We ran MACE-MPA-0 (machine-learned potential) on Eu$_{2}$IrPt$_{3}$ [R-3m, No. 166] and found that its transverse acoustic velocity v$_{T}$ in polycrystalline form is 1.890 km/s and its Debye temperature derived from elastic moduli is 234.4 K. We ran HSE06+SOC on Se replacing I (SeI) in NaICl$_{2}$ [P6$_{3}$/mmc, No. 194] (1 in 8) (remark: doubtful) and found that its computed largest spacing between adjacent energy levels near the Fermi level is 1.294 eV. We ran PBEsol+DMFT on LaRh$_{2}$Zn$_{5}$ [Immm, No. 71] and found that its largest long-lived d-shell local moment in the paramagnetic state is 0.015 μB, its largest unscreened (instantaneous) d-shell local moment is 1.026 μB and its ratio of the quasiparticle effective mass to the band mass is 1.036. When Hf substituting for Nb in 2H-NbSe2 [P63/mmc] (1 in 8) is calculated with DFT-LDA (remark: doubtful: it includes the strain energy of another functional's geometry), the substitution energy E$_{sub}$ is -0.42 eV. We ran r2SCAN+SOC on Sn substituting for Al (next to 3 Ag and 9 Al) in AgCu3Al3 [R3m] (16.7% Sn) and found that its N(E) within ~0.4 eV of E$_{F}$ is 0.303 states/eV per atom. We ran DFT (PBEsol) on a neutral Sn vacancy (VSn) in ordered Sn$_{0.2}$Ge$_{0.2}$Si$_{0.6}$ [C2/m, No. 12] (30-atom cell, from the pure elements) and found that its formation energy E$_{f}$ is 1.48 eV. We ran HSE06 hybrid DFT on a (100) slab of CrB (about 9 Å thick, with Mo for the outermost Cr) and found that its electron work function is 4.59 eV. When neutral antisite Hf on the Ti sublattice (HfTi) in Hf$_{2}$TiInN [P4/mmm, No. 123] (30-atom cell, from the pure elements) is calculated with r2SCAN+SOC, the formation energy E$_{f}$ is 0.58 eV.